According to r²SCAN molecular dynamics, the recoil ejection of F from the surface of Si(111), with one H on each top Si atom, then modified (added HF: 1.7 per nm²) (kick along the outward normal to the F atom, which has 1 F-Si bond to the surface and lies 0.10 Å below the highest atom, 1.15 nm² cell at 0 K) (remark: not checked against measurements; may be off, as the trajectory didn't conserve energy well) has an outward E<sub>kin</sub> of F<sub>2</sub>(SiH) after escape (estimate for 4.324 eV recoil) of 0.07 eV.